Simulation summary

a-SiO₂ (4.1 OH/nm²), reaction O-H* + MoCl5 → O-MoCl4* + HCl at a full inhibitor layer of dichlorodimethylsilane (bound by SiMe2Cl2 + H* → SiC2H6Cl* + HCl; 2.8 per nm²), less one molecule per cell,, 1.45 nm² cell, gas at 10 Pa; transition-state theory on rev-vdW-DF2//r²SCAN+rVV10 (remark: not checked against measurements; one patch of a glass that a learned potential made; the slab has a lower form; with estimated vibrations); Arrhenius activation energy of the reaction from the adsorbed state (400 °C): 0.81 eV; log10 of the rate constant of the reaction from the adsorbed state in s⁻¹ (400 °C): 5.6; log10 of the reverse rate constant in s⁻¹ (400 °C): 6.5; Arrhenius activation energy of desorption of the gaseous product (400 °C): 0.16 eV; log10 of the rate constant of desorption of the gaseous product in s⁻¹ (400 °C): 13.1; log10 of the reaction probability per collision (400 °C): -7.7
TiN (100), bare, reaction Ru(PhEt)(Et-chd) → Ru(PhEt)* + Et-chd* (Ru(PhEt)(Et-chd) = (1-ethyl-1,4-cyclohexadiene)(ethylbenzene)ruthenium) at a full inhibitor layer of bis(dimethylamino)dimethylsilane (bound by SiMe2(NMe2)2 → SiC4H12N* + C2H6N*; 1.1 per nm²), less one molecule per cell,, 1.78 nm² cell, gas at 10 Pa; transition-state theory on r²SCAN+rVV10 (remark: not checked against measurements; from a constrained structure, not a true saddle; its electronic state is in doubt; with estimated vibrations); Arrhenius activation energy of the reaction from the adsorbed state (250 °C): 0.83 eV; log10 of the prefactor of the reaction from the adsorbed state in s⁻¹ (250 °C): 13.1; log10 of the rate constant of the reaction from the adsorbed state in s⁻¹ (250 °C): 5.1; log10 of the reverse rate constant in s⁻¹ (250 °C): -3.6; log10 of the reaction probability per collision (250 °C): -1.5
pristine Ru(0001), reaction Ru(chd)(CO)3 → Ru(chd)(CO)2* + CO* (Ru(chd)(CO)3 = tricarbonyl(1,3-cyclohexadiene)ruthenium) at a full inhibitor layer of acetylacetone (enol) (bound by Hacac → C5H7O2* + ½ H2; 2.5 per nm²), 1.57 nm² cell, gas at 10 Pa; transition-state theory on optB88-vdW//r²SCAN+rVV10 (remark: not checked against measurements; from a constrained structure, not a true saddle; the inhibitors move aside, over an unknown barrier; the top may be a constrained point on the way into the layer; with estimated vibrations); Arrhenius activation energy of the reaction from the adsorbed state (250 °C): 1.32 eV; log10 of the rate constant of the reaction from the adsorbed state in s⁻¹ (250 °C): -0.6; log10 of the reverse rate constant in s⁻¹ (250 °C): -7.2; log10 of the reaction probability per collision (250 °C): -11.1
a-Al₂O₃ (7.2 OH/nm²), reaction O-H* + MoO2Cl2 → O-MoO2Cl* + HCl at a full inhibitor layer of butylamine (bound by BuNH2 + OH* → C4H10N* + H2O; 3.6 per nm²), 1.11 nm² cell, gas at 10 Pa; transition-state theory on r²SCAN+rVV10 (remark: not checked against measurements; an unconfirmed saddle; one patch of a glass that a learned potential made; the slab has a lower form; with estimated vibrations); Arrhenius activation energy of the reaction from the adsorbed state (400 °C): 0.67 eV; log10 of the prefactor of the reaction from the adsorbed state in s⁻¹ (400 °C): 13.2; log10 of the rate constant of the reaction from the adsorbed state in s⁻¹ (400 °C): 8.2; log10 of the reverse rate constant in s⁻¹ (400 °C): 11.9; log10 of the reaction probability per collision (400 °C): -2.3
β-Si₃N₄(0001) with surface group densities of 6.0 nm⁻² (OH) and 6.0 nm⁻² (NH), reaction O-H* + Ru(tmm)(CO)3 → O-Ru(CO)3(tmm·H)* (Ru(tmm)(CO)3 = tricarbonyl(trimethylenemethane)ruthenium), 1.50 nm² cell, gas at 10 Pa; transition-state theory on ωB97M-V//r²SCAN+rVV10 (remark: r2SCAN+rVV10 missed its lab check on sticking probabilities; a lower path may exist; the slab has a lower form); Arrhenius activation energy of the reaction from the adsorbed state (250 °C): 1.43 eV; log10 of the rate constant of the reaction from the adsorbed state in s⁻¹ (250 °C): -1.1; log10 of the reverse rate constant in s⁻¹ (250 °C): 0.2; log10 of the forward rate per site in s⁻¹, ignoring the reverse reaction (250 °C): -8.5
pristine W(110), reaction [C2H3O2]* + HfCp2Cl2 → Cl* + [C2H3O2]Hf(C5H5)2Cl* (HfCp2Cl2 = dichlorobis(cyclopentadienyl)hafnium) at a full inhibitor layer of acetic acid (bound by AcOH → C2H3O2* + ½ H2; 7.4 per nm²), 1.48 nm² cell, gas at 10 Pa; transition-state theory on r²SCAN+rVV10 (remark: not checked against measurements; from a constrained structure, not a true saddle; with estimated vibrations); Arrhenius activation energy of the reaction from the adsorbed state (250 °C): 5.34 eV; log10 of the prefactor of the reaction from the adsorbed state in s⁻¹ (250 °C): 12.0; log10 of the rate constant of the reaction from the adsorbed state in s⁻¹ (250 °C): -39.4; log10 of the reaction probability per collision (250 °C): -52.9
hydroxylated monoclinic ZrO2(-111), with 4.5 bridging OH per nm², reaction [C4H8O]H* + Ru(EtCp)2 → [C4H8O]Ru(EtCp)* + EtCpH (Ru(EtCp)2 = bis(ethylcyclopentadienyl)ruthenium) at a full inhibitor layer of butanal (bound by butanal + H* → C4H9O*; 3.0 per nm²), 1.33 nm² cell, gas at 10 Pa; transition-state theory on ωB97M-V//r²SCAN+rVV10 (remark: not checked against measurements; from a constrained structure, not a true saddle; with estimated vibrations); Arrhenius activation energy of the reaction from the adsorbed state (250 °C): 2.30 eV; log10 of the rate constant of the reaction from the adsorbed state in s⁻¹ (250 °C): -9.7; log10 of the reverse rate constant in s⁻¹ (250 °C): 8.9; log10 of the reaction probability per collision (250 °C): -20.7
a-HfO₂ (6.7 OH/nm²), reaction [C4H7O2]* + HfCp(NMe2)3 → NMe2* + [C4H7O2]Hf(C5H5)(NMe2)2* (HfCp(NMe2)3 = (cyclopentadienyl)tris(dimethylamido)hafnium) at a full inhibitor layer of butanoic acid (bound by nPrCOOH + OH* → C4H7O2* + H2O; 5.0 per nm²), 1.19 nm² cell, gas at 10 Pa; transition-state theory on ωB97M-V//r²SCAN+rVV10 (remark: not checked against measurements; from a constrained structure, not a true saddle; one patch of a glass that a learned potential made; with estimated vibrations); Arrhenius activation energy of the reaction from the adsorbed state (250 °C): 3.69 eV; log10 of the rate constant of the reaction from the adsorbed state in s⁻¹ (250 °C): -27.4; log10 of the reaction probability per collision (250 °C): -38.3
bare Cu(111), reaction C2H5S* + H2 → EtSH + H* at a full inhibitor layer of ethanethiol (bound by EtSH → C2H5S* + ½ H2; 6.1 per nm²), 1.48 nm² cell, gas at 10 Pa; transition-state theory on optB88-vdW//r²SCAN+rVV10 (remark: r2SCAN+rVV10 missed its lab check on layers' densities and losses; a higher saddle may lie on the way); Arrhenius activation energy of the reaction from the adsorbed state (250 °C): 0.99 eV; log10 of the rate constant of the reaction from the adsorbed state in s⁻¹ (250 °C): -0.7; log10 of the reverse rate constant in s⁻¹ (250 °C): 8.7; log10 of the reaction probability per collision (250 °C): -12.0